First-principles data

A neutral Nb_In center in InAlNb6 (space group No. 200) (32-atom cell, from the pure elements) was studied in GGA-PBEsol, where its formation energy equals -0.2 eV.